DFT results

We ran MS1 on Sn3S2Se (Immm) and found that its volume is 26 Å³/atom.
We ran DFT (LDA) on ordered Rb0.5Cs2.5P (P3m1) and found that its density of states within about 0.2 eV of the Fermi level is 0.547 states/eV per atom.